Relaxed structures from a DFT study of the reaction O-SiH(NMe2)2* + H2O → O-SiH(NMe2)(OH)* + HNMe2 (co-reactant's ligand exchange; following O-H* + SiH(NMe2)3 → O-SiH(NMe2)2* + HNMe2; the grafted Si is bonded to one O of the surface) on hydroxylated α-Al2O3(0001), with 15.3 bridging OH per nm²

They can include metastable forms, forms that only their symmetry keeps from distorting, and reference structures, such as a clean host or a free molecule. Many lattices were held, and may come from another functional. Learned potentials proposed many of the starting structures, and made any amorphous part.

A slab (49 Al, 4 C, 33 H, 2 N, 84 O and 1 Si atoms), relaxed in r2SCAN+rVV10 with the first 35 atoms held:
173
Lattice="12.5758 0 0 -6.2879 10.891 0 0 0 25" pbc="T T F"
Al 0.001 0 6
Al 8.085 1.556 6
Al 3.594 3.112 6
Al -0.897 4.668 6
Al 7.187 6.224 6
Al 2.696 7.78 6
Al -1.796 9.335 6
O 11.002 0.59 6.137
O 1.299 1.069 6.137
O 3.871 1.453 6.137
O 6.511 2.146 6.137
O 9.383 2.625 6.137
O -0.621 3.009 6.137
O 2.019 3.702 6.137
O 4.892 4.181 6.137
O 7.464 4.565 6.137
O -2.472 5.258 6.137
O 0.401 5.737 6.137
O 2.972 6.121 6.137
O 5.612 6.814 6.137
O -4.091 7.293 6.137
O -1.519 7.677 6.137
O 1.121 8.369 6.137
O 3.994 8.848 6.137
O 6.565 9.233 6.137
O -3.37 9.925 6.137
O -0.498 10.404 6.137
O 2.074 10.789 6.137
Al 5.391 1.038 7.002
Al 0.899 2.594 7.002
Al 8.984 4.149 7.002
Al 4.492 5.705 7.002
Al 0.001 7.261 7.002
Al -4.491 8.817 7.002
Al 3.594 10.373 7.002
Al 2.696 0.519 7.277
Al 10.78 2.075 7.278
Al 6.289 3.631 7.278
Al 1.798 5.187 7.278
Al -2.694 6.743 7.278
Al 5.39 8.299 7.279
Al 0.899 9.855 7.278
O 4.277 0.066 8.277
O 6.789 0.559 8.277
O 9.6 0.933 8.278
O -0.214 1.622 8.278
O 2.298 2.114 8.273
O 5.109 2.487 8.276
O 7.87 3.178 8.279
O 10.381 3.672 8.275
O 0.617 4.045 8.277
O 3.377 4.737 8.282
O 5.889 5.227 8.274
O 8.701 5.6 8.277
O -1.112 6.288 8.277
O 1.4 6.782 8.276
O 4.204 7.152 8.285
O 6.97 7.846 8.277
O -3.095 8.339 8.274
O -0.281 8.711 8.276
O 2.479 9.404 8.277
O 4.992 9.894 8.276
O -4.774 10.268 8.276
Al 0.003 0 9.149
Al 3.597 3.109 9.147
Al -0.896 4.666 9.146
Al 7.185 6.222 9.146
Al 8.087 1.555 9.152
Al 2.691 7.784 9.151
Al -1.796 9.333 9.15
Al 5.392 1.036 9.606
Al 0.9 2.594 9.605
Al 8.982 4.15 9.605
Al 4.484 5.706 9.61
Al -0.001 7.265 9.605
Al -4.492 8.82 9.605
Al 3.592 10.373 9.607
O -0.624 3.235 10.449
O -1.531 7.894 10.446
O 8.364 0.122 10.461
O 11.189 0.48 10.464
O 1.114 0.966 10.462
O 3.875 1.676 10.458
O 6.7 2.034 10.463
O 9.199 2.522 10.464
O 2.213 3.583 10.455
O 4.711 4.075 10.458
O 7.466 4.79 10.46
O -2.284 5.144 10.465
O 0.221 5.643 10.47
O 2.952 6.34 10.486
O 5.799 6.7 10.458
O 8.295 7.188 10.458
O 1.315 8.254 10.461
O 3.808 8.739 10.457
O 6.566 9.46 10.458
O -3.184 9.813 10.463
O -0.686 10.296 10.456
Al 2.701 0.516 11.379
Al 10.783 2.078 11.379
Al 6.295 3.629 11.38
Al 1.799 5.163 11.395
Al -2.7 6.741 11.37
Al 5.395 8.301 11.376
Al 0.898 9.853 11.385
Al 12.557 0.025 11.718
Al 8.067 1.574 11.723
Al 3.58 3.128 11.711
Al -0.905 4.685 11.711
Al 7.163 6.245 11.712
Al 2.678 7.789 11.719
Al -1.808 9.355 11.722
O 0.637 4.214 12.529
H -0.592 6.88 12.518
O 4.237 7.32 12.527
O -0.263 8.895 12.518
O 6.935 0.448 12.591
H 4.838 0.584 12.646
O 9.612 1.107 12.565
O -0.415 1.551 12.621
O 2.46 1.998 12.61
H 0.338 2.17 12.632
O 5.12 2.659 12.563
O 7.667 3.1 12.625
O -2.027 3.563 12.614
H 8.423 3.714 12.646
O 3.18 4.654 12.604
O 6.049 5.11 12.61
H 3.924 5.282 12.618
O 8.708 5.772 12.566
O -1.307 6.225 12.611
O 6.769 7.769 12.619
O -2.943 8.223 12.595
H 7.523 8.386 12.636
O 2.285 9.316 12.618
O 5.143 9.782 12.601
H 3.042 9.929 12.638
O -4.766 10.439 12.564
O -2.219 10.877 12.622
O 1.575 6.699 12.742
H 7.257 0.128 13.438
H 2.893 1.688 13.412
H -1.595 3.253 13.416
H 0.875 4.466 13.445
H 6.47 4.812 13.421
H -2.564 7.97 13.441
H 0.054 8.727 13.428
H 5.53 9.48 13.428
H 9.769 1.38 13.47
H 5.284 2.933 13.466
H 8.845 6.081 13.463
H 4.407 7.48 13.455
H -4.604 10.717 13.466
Si 1.589 6.722 14.371
H -0.925 5.146 14.883
H 2.95 7.019 14.874
H -1.301 7.114 14.929
N 0.592 8.023 14.996
N 1.175 5.178 15.059
H 2.252 9.298 15.208
H 2.131 3.322 15.313
H 3.217 4.712 15.271
H -0.189 3.633 15.417
H -1.3 8.813 15.435
C -0.135 4.728 15.509
C -0.759 7.859 15.515
C 2.246 4.368 15.629
H 0.685 10.043 15.564
C 1.279 9.122 15.666
H -0.333 4.979 16.561
H -0.776 7.554 16.572
H 2.237 4.4 16.729
H 1.415 8.938 16.743

A slab (49 Al, 4 C, 35 H, 2 N, 85 O and 1 Si atoms), relaxed in r2SCAN+rVV10 with the first 35 atoms held:
176
Lattice="12.5758 0 0 -6.2879 10.891 0 0 0 25" pbc="T T F"
Al 0.001 0 6
Al 8.085 1.556 6
Al 3.594 3.112 6
Al -0.897 4.668 6
Al 7.187 6.224 6
Al 2.696 7.78 6
Al -1.796 9.335 6
O 11.002 0.59 6.137
O 1.299 1.069 6.137
O 3.871 1.453 6.137
O 6.511 2.146 6.137
O 9.383 2.625 6.137
O -0.621 3.009 6.137
O 2.019 3.702 6.137
O 4.892 4.181 6.137
O 7.464 4.565 6.137
O -2.472 5.258 6.137
O 0.401 5.737 6.137
O 2.972 6.121 6.137
O 5.612 6.814 6.137
O -4.091 7.293 6.137
O -1.519 7.677 6.137
O 1.121 8.369 6.137
O 3.994 8.848 6.137
O 6.565 9.233 6.137
O -3.37 9.925 6.137
O -0.498 10.404 6.137
O 2.074 10.789 6.137
Al 5.391 1.038 7.002
Al 0.899 2.594 7.002
Al 8.984 4.149 7.002
Al 4.492 5.705 7.002
Al 0.001 7.261 7.002
Al -4.491 8.817 7.002
Al 3.594 10.373 7.002
Al 2.697 0.519 7.277
Al 10.78 2.074 7.277
Al 6.289 3.631 7.278
Al 1.797 5.187 7.279
Al -2.694 6.743 7.278
Al 5.391 8.298 7.28
Al 0.898 9.856 7.278
O 4.277 0.068 8.276
O 6.789 0.561 8.274
O 9.601 0.933 8.275
O -0.213 1.619 8.277
O 2.297 2.113 8.271
O 5.108 2.49 8.274
O 7.871 3.18 8.278
O 10.38 3.671 8.271
O 0.616 4.045 8.277
O 3.375 4.739 8.284
O 5.888 5.227 8.274
O 8.7 5.6 8.277
O -1.112 6.289 8.277
O 1.399 6.785 8.281
O 4.201 7.152 8.287
O 6.972 7.845 8.277
O -3.09 8.337 8.276
O -0.281 8.71 8.279
O 2.476 9.403 8.28
O 4.992 9.892 8.275
O -4.771 10.265 8.276
Al 3.596 3.108 9.146
Al -0.899 4.664 9.142
Al 7.185 6.221 9.147
Al -6.282 10.885 9.149
Al 8.088 1.557 9.151
Al 2.69 7.786 9.157
Al -1.794 9.339 9.154
Al 5.393 1.041 9.607
Al 0.898 2.584 9.601
Al 8.98 4.149 9.605
Al 4.481 5.708 9.612
Al -0.001 7.265 9.603
Al -4.485 8.816 9.607
Al 3.594 10.374 9.606
O -0.629 3.224 10.44
O 2.211 3.578 10.446
O 8.366 0.133 10.451
O 11.194 0.472 10.461
O 1.121 0.958 10.46
O 3.875 1.679 10.456
O 6.701 2.044 10.458
O 9.202 2.522 10.462
O 4.705 4.08 10.461
O 7.464 4.793 10.459
O -2.285 5.139 10.461
O 0.215 5.644 10.471
O 2.939 6.344 10.497
O 5.799 6.702 10.455
O 8.302 7.186 10.462
O -1.516 7.888 10.464
O 1.3 8.255 10.487
O 3.806 8.737 10.452
O 6.57 9.455 10.455
O -3.176 9.804 10.464
O -0.683 10.299 10.452
Al 2.713 0.51 11.383
Al 10.784 2.06 11.381
Al 6.291 3.634 11.384
Al 1.785 5.146 11.37
Al -2.693 6.734 11.38
Al 5.396 8.303 11.374
Al 0.908 9.89 11.382
Al -0.007 0.02 11.718
Al 8.073 1.593 11.724
Al 3.575 3.131 11.713
Al -0.918 4.645 11.704
Al 7.167 6.247 11.712
Al 2.676 7.802 11.732
Al -1.787 9.341 11.725
O 0.633 4.217 12.508
O 4.234 7.326 12.523
O 6.922 0.484 12.564
H 4.845 0.581 12.639
O 9.611 1.095 12.558
O -0.411 1.544 12.616
O 2.456 1.999 12.603
H 0.338 2.167 12.632
O 5.113 2.674 12.563
O 7.665 3.114 12.623
O -2.042 3.536 12.605
H 8.415 3.735 12.648
O 3.162 4.674 12.594
O 6.039 5.122 12.602
H 3.917 5.29 12.597
O 8.708 5.771 12.567
O -1.324 6.169 12.629
H -0.509 6.681 12.564
O 6.769 7.769 12.618
O -2.909 8.209 12.611
H 7.517 8.391 12.64
O -0.24 9.013 12.61
O 2.297 9.344 12.596
O 5.149 9.782 12.596
H 3.052 9.958 12.624
O -4.755 10.429 12.56
O -2.209 10.872 12.608
O 1.533 6.757 12.812
H 0.196 8.202 12.887
H 7.152 0.132 13.427
H 2.853 1.718 13.433
H -1.637 3.255 13.431
H 6.432 4.833 13.431
H 5.522 9.48 13.429
H 9.775 1.333 13.471
H 5.292 2.907 13.474
H 0.868 4.422 13.451
H 8.846 6.067 13.468
H 4.432 7.446 13.452
H -2.517 7.961 13.452
H -4.582 10.68 13.468
Si 1.766 6.573 14.434
H 3.195 6.635 14.799
H -0.906 5.268 14.892
N 1.185 5.023 14.986
H -0.643 9.027 15.02
H 1.608 9.864 15.059
H 3.142 4.272 15.154
H -0.959 7.293 15.16
N 1.068 7.839 15.4
H 1.859 3.102 15.49
C -0.153 4.812 15.539
H -0.353 3.732 15.567
C 2.168 4.146 15.629
C -0.359 8.113 15.558
H 2.924 8.816 15.598
C 1.858 9.021 15.716
H -0.256 5.197 16.562
H -0.61 8.232 16.621
H 2.254 4.349 16.704
H 1.676 9.329 16.756
H 1.366 6.958 17.096
O 1.421 6.526 17.974
H 1.911 7.141 18.526

A slab (49 Al, 4 C, 35 H, 2 N, 85 O and 1 Si atoms), relaxed in r2SCAN+rVV10 with the first 35 atoms held:
176
Lattice="12.5758 0 0 -6.2879 10.891 0 0 0 25" pbc="T T F"
Al 0.001 0 6
Al 8.085 1.556 6
Al 3.594 3.112 6
Al -0.897 4.668 6
Al 7.187 6.224 6
Al 2.696 7.78 6
Al -1.796 9.335 6
O 11.002 0.59 6.137
O 1.299 1.069 6.137
O 3.871 1.453 6.137
O 6.511 2.146 6.137
O 9.383 2.625 6.137
O -0.621 3.009 6.137
O 2.019 3.702 6.137
O 4.892 4.181 6.137
O 7.464 4.565 6.137
O -2.472 5.258 6.137
O 0.401 5.737 6.137
O 2.972 6.121 6.137
O 5.612 6.814 6.137
O -4.091 7.293 6.137
O -1.519 7.677 6.137
O 1.121 8.369 6.137
O 3.994 8.848 6.137
O 6.565 9.233 6.137
O -3.37 9.925 6.137
O -0.498 10.404 6.137
O 2.074 10.789 6.137
Al 5.391 1.038 7.002
Al 0.899 2.594 7.002
Al 8.984 4.149 7.002
Al 4.492 5.705 7.002
Al 0.001 7.261 7.002
Al -4.491 8.817 7.002
Al 3.594 10.373 7.002
Al 2.696 0.519 7.278
Al 10.78 2.076 7.279
Al 6.289 3.631 7.278
Al 1.797 5.187 7.279
Al -2.694 6.742 7.279
Al 5.391 8.299 7.278
Al 0.898 9.854 7.278
O 4.279 0.065 8.278
O 6.789 0.558 8.278
O 9.597 0.931 8.279
O -0.215 1.624 8.277
O 2.297 2.116 8.275
O 5.108 2.487 8.276
O 7.869 3.177 8.279
O 10.381 3.67 8.274
O 0.617 4.045 8.277
O 3.377 4.735 8.281
O 5.889 5.225 8.274
O 8.699 5.597 8.274
O -1.111 6.289 8.278
O 1.399 6.784 8.277
O 4.205 7.154 8.28
O 6.969 7.847 8.275
O -3.094 8.339 8.273
O -0.28 8.711 8.279
O 2.478 9.403 8.278
O 4.991 9.895 8.277
O -4.774 10.268 8.273
Al 0.005 0.002 9.146
Al 3.596 3.11 9.147
Al -0.897 4.667 9.149
Al 7.186 6.222 9.146
Al 2.693 7.78 9.143
Al 8.085 1.556 9.151
Al -1.795 9.332 9.152
Al 5.39 1.033 9.606
Al 0.898 2.598 9.607
Al 8.982 4.15 9.606
Al 4.486 5.704 9.61
Al -0.002 7.262 9.61
Al -4.49 8.816 9.603
Al 3.592 10.376 9.605
O 8.292 7.178 10.446
O -1.529 7.899 10.449
O 8.36 0.115 10.468
O 11.188 0.481 10.462
O 1.113 0.967 10.46
O 3.872 1.673 10.457
O 6.698 2.031 10.462
O 9.196 2.517 10.462
O -0.624 3.236 10.452
O 2.207 3.585 10.466
O 4.709 4.072 10.459
O 7.464 4.785 10.463
O -2.287 5.145 10.459
O 0.226 5.641 10.471
O 2.958 6.338 10.475
O 5.801 6.699 10.452
O 1.312 8.257 10.475
O 3.807 8.742 10.456
O 6.57 9.463 10.456
O -3.188 9.819 10.455
O -0.687 10.294 10.466
Al 2.697 0.513 11.379
Al 10.782 2.08 11.381
Al 6.292 3.626 11.381
Al 1.8 5.167 11.419
Al -2.705 6.742 11.385
Al 5.408 8.306 11.368
Al 0.89 9.852 11.386
Al 12.555 0.03 11.714
Al 8.066 1.574 11.719
Al 3.578 3.118 11.708
Al -0.913 4.693 11.711
Al 7.167 6.241 11.712
Al 2.698 7.784 11.697
Al -1.831 9.339 11.724
O 4.257 7.335 12.51
O -0.276 8.866 12.543
O 6.93 0.44 12.59
H 4.829 0.586 12.635
O 9.607 1.098 12.563
O -0.421 1.553 12.62
O 2.455 1.993 12.605
H 0.324 2.182 12.643
O 5.12 2.649 12.56
O 7.663 3.094 12.627
O -2.042 3.561 12.603
O 0.616 4.23 12.566
O 3.186 4.628 12.622
O 6.043 5.11 12.612
H 3.94 5.242 12.64
O 8.7 5.773 12.58
O -1.323 6.221 12.597
H -0.621 6.893 12.575
O 6.774 7.774 12.605
O -2.973 8.22 12.556
H 7.544 8.372 12.61
O 2.293 9.315 12.639
O 5.139 9.788 12.593
H 3.05 9.935 12.648
O -4.775 10.451 12.58
O -2.221 10.869 12.625
H 8.417 3.711 12.654
O 1.643 6.674 12.717
H 2.873 1.721 13.427
H -1.63 3.276 13.424
H 6.469 4.812 13.421
H 4.472 7.4 13.44
H 5.515 9.482 13.422
H 7.231 0.196 13.468
H 9.776 1.358 13.469
H 5.279 2.926 13.463
H 0.721 4.55 13.485
H 8.89 6.106 13.462
H -2.858 7.989 13.5
H -0.137 8.926 13.491
H -4.646 10.816 13.457
H 1.704 8.785 14.226
Si 1.831 6.663 14.338
H 3.237 6.449 14.753
H -0.938 6.318 14.936
O 1.326 8.139 14.873
H -4.803 8.932 14.967
H -2.379 9.759 14.996
N 0.94 5.415 15.126
H 2.641 4.228 15.423
H 7.47 7.258 15.399
N -3.081 7.821 15.36
H -0.969 4.705 15.644
C -0.408 5.65 15.616
C -4.483 8.124 15.631
H -1.157 8.63 15.611
C -2.202 8.94 15.702
H 1.104 3.42 15.769
C 1.647 4.372 15.853
H -2.803 7.006 15.897
H -0.411 6.073 16.634
H -4.661 8.434 16.673
H -2.368 9.314 16.725
H 1.753 4.609 16.923

A slab (49 Al, 4 C, 35 H, 2 N, 85 O and 1 Si atoms), relaxed in r2SCAN+rVV10 with the first 35 atoms held:
176
Lattice="12.5758 0 0 -6.2879 10.891 0 0 0 25" pbc="T T F"
Al 0.001 0 6
Al 8.085 1.556 6
Al 3.594 3.112 6
Al -0.897 4.668 6
Al 7.187 6.224 6
Al 2.696 7.78 6
Al -1.796 9.335 6
O 11.002 0.59 6.137
O 1.299 1.069 6.137
O 3.871 1.453 6.137
O 6.511 2.146 6.137
O 9.383 2.625 6.137
O -0.621 3.009 6.137
O 2.019 3.702 6.137
O 4.892 4.181 6.137
O 7.464 4.565 6.137
O -2.472 5.258 6.137
O 0.401 5.737 6.137
O 2.972 6.121 6.137
O 5.612 6.814 6.137
O -4.091 7.293 6.137
O -1.519 7.677 6.137
O 1.121 8.369 6.137
O 3.994 8.848 6.137
O 6.565 9.233 6.137
O -3.37 9.925 6.137
O -0.498 10.404 6.137
O 2.074 10.789 6.137
Al 5.391 1.038 7.002
Al 0.899 2.594 7.002
Al 8.984 4.149 7.002
Al 4.492 5.705 7.002
Al 0.001 7.261 7.002
Al -4.491 8.817 7.002
Al 3.594 10.373 7.002
Al 2.696 0.519 7.278
Al 10.78 2.075 7.278
Al 6.289 3.631 7.28
Al 1.798 5.187 7.278
Al -2.694 6.742 7.278
Al 5.39 8.299 7.28
Al 0.899 9.855 7.278
O 4.276 0.066 8.277
O 6.788 0.559 8.277
O 9.599 0.932 8.278
O -0.215 1.623 8.276
O 2.298 2.113 8.273
O 5.107 2.486 8.278
O 7.87 3.178 8.28
O 10.38 3.672 8.274
O 0.617 4.045 8.275
O 3.379 4.737 8.282
O 5.89 5.226 8.275
O 8.7 5.6 8.278
O -1.112 6.288 8.277
O 1.4 6.782 8.277
O 4.205 7.152 8.285
O 6.97 7.846 8.278
O -3.094 8.339 8.275
O -0.281 8.711 8.277
O 2.479 9.403 8.277
O 4.991 9.894 8.276
O -4.773 10.266 8.277
Al 3.595 3.109 9.149
Al -0.896 4.665 9.146
Al 7.185 6.222 9.147
Al -1.796 9.334 9.145
Al 0.002 0 9.15
Al 8.087 1.554 9.152
Al 2.693 7.784 9.151
Al 5.39 1.037 9.606
Al 0.9 2.594 9.604
Al 8.981 4.149 9.605
Al 4.484 5.703 9.613
Al 0.002 7.263 9.603
Al -4.492 8.822 9.607
Al 3.594 10.373 9.607
O -0.625 3.235 10.446
O 2.215 3.586 10.446
O -1.53 7.892 10.444
O 8.365 0.121 10.461
O 11.188 0.477 10.463
O 1.11 0.961 10.454
O 3.871 1.67 10.464
O 6.7 2.032 10.465
O 9.199 2.521 10.463
O 4.712 4.072 10.461
O 7.466 4.79 10.463
O -2.286 5.144 10.465
O 0.22 5.643 10.469
O 2.953 6.339 10.488
O 5.799 6.699 10.459
O 8.296 7.189 10.46
O 1.315 8.252 10.462
O 3.808 8.739 10.457
O 6.565 9.457 10.457
O -3.181 9.814 10.471
O -0.684 10.295 10.457
Al 2.686 0.519 11.388
Al 10.784 2.076 11.378
Al 6.295 3.628 11.386
Al 1.8 5.159 11.393
Al -2.702 6.739 11.37
Al 5.395 8.301 11.379
Al 0.905 9.853 11.383
Al 12.56 0.022 11.721
Al 8.07 1.575 11.723
Al 3.581 3.123 11.716
Al -0.906 4.683 11.71
Al 7.162 6.245 11.714
Al 2.678 7.786 11.72
Al -1.797 9.341 11.707
O 0.636 4.215 12.526
H -0.585 6.872 12.513
O 4.236 7.32 12.531
O -0.257 8.896 12.518
O 6.938 0.447 12.593
H 4.866 0.602 12.609
O 9.613 1.105 12.565
O -0.417 1.554 12.613
O 2.437 2.008 12.572
H 0.341 2.168 12.613
O 5.123 2.651 12.56
O 7.669 3.1 12.626
O -2.029 3.563 12.613
H 8.425 3.713 12.649
O 3.18 4.65 12.605
O 6.046 5.11 12.61
H 3.926 5.276 12.62
O 8.709 5.778 12.569
O -1.306 6.225 12.61
O 6.77 7.769 12.62
O -2.932 8.229 12.605
H 7.517 8.393 12.64
O 2.287 9.315 12.619
O 5.144 9.781 12.604
H 3.048 9.923 12.639
O -4.765 10.449 12.571
O -2.182 10.878 12.62
O 1.575 6.695 12.742
H 7.269 0.124 13.434
H -1.597 3.252 13.414
H 0.877 4.457 13.444
H 6.454 4.812 13.428
H -2.536 7.95 13.434
H 0.064 8.713 13.425
H 5.537 9.486 13.431
H 9.776 1.375 13.469
H 2.622 1.807 13.495
H 5.275 2.885 13.476
H 8.84 6.087 13.466
H 4.404 7.487 13.458
H -4.622 10.693 13.494
H 3.526 0.094 14.146
Si 1.59 6.704 14.371
O 2.938 0.382 14.904
H -0.923 5.123 14.884
H 2.948 7.004 14.88
H -1.299 7.094 14.931
N 0.591 8.007 14.997
N 1.177 5.157 15.052
H 3.218 4.674 15.239
H 2.249 9.286 15.215
H 2.12 3.301 15.381
H -0.184 3.611 15.417
H -1.302 8.796 15.422
C -0.131 4.705 15.508
C -0.759 7.843 15.512
C 2.253 4.36 15.637
H 0.682 10.02 15.592
C 1.279 9.1 15.678
H -3.061 10.802 15.689
H -0.326 4.957 16.56
H -0.78 7.548 16.572
H 2.271 4.446 16.734
H 1.424 8.901 16.752

A slab (49 Al, 4 C, 35 H, 2 N, 85 O and 1 Si atoms), relaxed in r2SCAN+rVV10 with the first 35 atoms held:
176
Lattice="12.5758 0 0 -6.2879 10.891 0 0 0 25" pbc="T T F"
Al 0.001 0 6
Al 8.085 1.556 6
Al 3.594 3.112 6
Al -0.897 4.668 6
Al 7.187 6.224 6
Al 2.696 7.78 6
Al -1.796 9.335 6
O 11.002 0.59 6.137
O 1.299 1.069 6.137
O 3.871 1.453 6.137
O 6.511 2.146 6.137
O 9.383 2.625 6.137
O -0.621 3.009 6.137
O 2.019 3.702 6.137
O 4.892 4.181 6.137
O 7.464 4.565 6.137
O -2.472 5.258 6.137
O 0.401 5.737 6.137
O 2.972 6.121 6.137
O 5.612 6.814 6.137
O -4.091 7.293 6.137
O -1.519 7.677 6.137
O 1.121 8.369 6.137
O 3.994 8.848 6.137
O 6.565 9.233 6.137
O -3.37 9.925 6.137
O -0.498 10.404 6.137
O 2.074 10.789 6.137
Al 5.391 1.038 7.002
Al 0.899 2.594 7.002
Al 8.984 4.149 7.002
Al 4.492 5.705 7.002
Al 0.001 7.261 7.002
Al -4.491 8.817 7.002
Al 3.594 10.373 7.002
Al 2.697 0.518 7.278
Al 10.78 2.074 7.279
Al 6.289 3.63 7.278
Al 1.798 5.188 7.278
Al -2.694 6.743 7.277
Al 5.389 8.299 7.28
Al 0.9 9.855 7.278
O 4.277 0.067 8.277
O 6.79 0.561 8.277
O 9.6 0.933 8.278
O -0.213 1.622 8.28
O 2.297 2.113 8.275
O 5.108 2.488 8.277
O 7.871 3.179 8.279
O 10.381 3.671 8.274
O 0.618 4.045 8.279
O 3.377 4.735 8.282
O 5.887 5.224 8.274
O 8.7 5.599 8.275
O -1.111 6.288 8.277
O 1.401 6.781 8.278
O 4.202 7.15 8.285
O 6.971 7.848 8.274
O -3.093 8.34 8.272
O -0.28 8.711 8.276
O 2.478 9.404 8.276
O 4.992 9.894 8.276
O -4.774 10.268 8.278
Al 3.597 3.108 9.144
Al -0.897 4.665 9.144
Al 7.184 6.223 9.137
Al -1.794 9.335 9.149
Al 8.088 1.556 9.155
Al 2.692 7.786 9.154
Al -6.286 10.889 9.154
Al 5.397 1.037 9.608
Al 0.897 2.589 9.605
Al 8.98 4.149 9.606
Al 4.487 5.704 9.613
Al 0.003 7.267 9.604
Al -4.49 8.822 9.603
Al 3.592 10.374 9.608
O 5.806 6.71 10.445
O 8.306 7.187 10.449
O -1.526 7.895 10.444
O 3.805 8.738 10.449
O 8.364 0.124 10.461
O 11.191 0.478 10.466
O 1.115 0.965 10.468
O 3.876 1.674 10.461
O 6.698 2.039 10.467
O 9.2 2.523 10.463
O -0.622 3.234 10.453
O 2.211 3.579 10.459
O 4.7 4.075 10.468
O 7.462 4.79 10.456
O -2.284 5.145 10.461
O 0.219 5.642 10.47
O 2.951 6.324 10.492
O 1.32 8.245 10.464
O 6.567 9.457 10.461
O -3.181 9.813 10.462
O -0.681 10.295 10.455
Al 2.7 0.512 11.379
Al 10.782 2.073 11.383
Al 6.294 3.64 11.408
Al 1.788 5.161 11.377
Al -2.691 6.746 11.372
Al 5.388 8.298 11.382
Al 0.908 9.849 11.385
Al 12.554 0.013 11.73
Al 8.065 1.58 11.725
Al 3.595 3.117 11.703
Al -0.919 4.685 11.707
Al 7.193 6.241 11.688
Al 2.701 7.779 11.728
Al -1.802 9.357 11.719
O 0.622 4.226 12.542
H -0.586 6.88 12.523
O -0.26 8.889 12.514
O 6.938 0.443 12.591
H 4.849 0.579 12.642
O 9.609 1.111 12.569
O -0.417 1.543 12.627
O 2.476 1.997 12.632
H 0.341 2.153 12.642
O 5.124 2.667 12.577
O 7.657 3.101 12.625
O -2.027 3.56 12.617
O 3.183 4.649 12.601
O 6.028 5.158 12.551
O 8.724 5.767 12.551
O -1.303 6.226 12.609
H 4.436 6.405 12.593
O 4.254 7.361 12.573
O 6.809 7.769 12.606
O -2.941 8.227 12.589
H 7.559 8.393 12.62
O 2.291 9.31 12.615
O 5.125 9.77 12.578
H 3.052 9.918 12.643
O -4.76 10.436 12.562
O -2.213 10.878 12.622
H 8.395 3.733 12.671
O 1.585 6.705 12.765
H 7.266 0.132 13.439
H 2.936 1.638 13.398
H -1.596 3.249 13.419
H 2.771 4.464 13.45
H -2.587 7.971 13.444
H 0.044 8.761 13.433
H 5.364 9.441 13.448
H 9.759 1.392 13.472
H 5.334 2.929 13.474
H 0.818 4.487 13.458
H 6.15 5.094 13.505
H 8.847 6.008 13.47
H -4.601 10.672 13.476
H 6.275 7.185 14.208
Si 1.621 6.826 14.389
H -0.781 5.112 14.859
H 4.954 6.881 14.855
H -1.287 7.098 14.924
H 2.965 7.188 14.876
O 5.899 6.749 15.006
N 0.575 8.073 15.023
N 1.313 5.241 15.087
H 2.197 9.392 15.266
H -1.359 8.81 15.376
H -0.01 3.672 15.54
C 0.004 4.771 15.537
C -0.788 7.878 15.501
H 3.362 4.991 15.563
H 0.6 10.104 15.565
C 1.213 9.201 15.697
H 2.344 3.56 15.826
C 2.379 4.656 15.901
H -0.235 5.108 16.556
H -0.828 7.608 16.566
H 1.323 9.033 16.779
H 2.285 4.919 16.965
